clean W(110) surface, surface W atom (bonded to 10 W, and to Sn of the adsorbate; level with the adsorbate-free surface's top heavy atom) beside reacted Sn(NMe2)4 (split into C4H12N2Sn (on W) and 2 × C2H6N (on W)), coverage 0.88 × 10¹⁴ cm⁻² by PBEsol ΔSCF on r²SCAN+rVV10 geometries (remark: its lab check passed, but had no case like this; other products may be lower) → BE(W 4f7/2) relative to the Fermi edge with single-line experimental calibration 31.06 eV, W 4f7/2 CLS relative to the substrate component -0.33 eV